Computed values

Crystal & System & Functional & Average Z*_Born(Eu) [e] & Average Z*_Born(Zr) [e] & Average Z*_Born(O) [e] \\
\hline
polar orthorhombic (Pca21) ZrO2 with Eu on 6.25% of the cation sites and compensating vacancies on 1.56% of the O sites & zero stress, one Zr30Eu2O63 special quasirandom structure (SQS) & r2SCAN+rVV10 & 4.08 & 5.35 & -2.68 \\